Simulation summary

Crystal, Space group, Case, Theory, Remark, Total (electronic + ionic) dielectric constant
Mg1 S2 Zn1, P-4m2, +1% biaxial strain in the (001) plane, PBEsol, -, 8
Ba2 Ga1 O6 V1, Fm-3m, -, PBEsol, -, 79
As2 Cs1 Mg4 P1, P4/mmm, +1% biaxial strain in the (100) plane, PBEsol, doubtful, 14
Al1 Ga1 N2, R3m, -1% biaxial strain in the (10-10) plane, r2SCAN, -, 9
Be1 Cd4 Se6 Zn1, Cm, -, PBEsol, doubtful, 11
B2 Ga1 In1 N4, R3m, -, r2SCAN, doubtful, 17
BaLu2O4, Fd-3m, -, r2SCAN+D3(BJ)-ATM, -, 15
Cs1 Ir1 Te2, R-3m, "+2.25% uniaxial strain along [0001], other dimensions held", r2SCAN, -, 14
Al1 As2 Ga2 P1, Cm, -, PBEsol, doubtful, 13
Br1 Cl5 Cs2 Sn1, I4mm, -, r2SCAN, -, 6
Cs4 O1 Rb2 Te2, C2/m, -, PBEsol, -, 12
Ge1 K4 Se2 Sn1 Te2, Pm, -, r2SCAN, -, 13
NaCd2AlSe3S, Cm, -, r2SCAN, -, 8
Al1 Cu1 Te4 Zn2, I-42m, -, r2SCAN+D4, -, 10
F6 Ra1 Sn1, R-3, at 3 GPa, PBEsol, -, 8
Ag1 Br4 Li3, I-42m, -, PBEsol, -, 5
B1 Li1 Se2, I-42d, -, PBEsol, -, 8
B2 Ca1 Ge1 O6, R-3, -, PBEsol, -, 9
Cl4 Cs1 Mg1 Rb1, I4mm, -, r2SCAN, -, 7
Cs2RbRhF6, R-3, -, PBEsol, -, 9
Ac1 In1 Te2, P21/m, -, PBEsol, -, 27
barium aluminum tantalate, Fm-3m, at 8 GPa, r2SCAN, -, 19
magnesium boronitride, P63/m, -, PBEsol, -, 12
Cs2 F6 Pb1, P-3m1, -, PBEsol, -, 8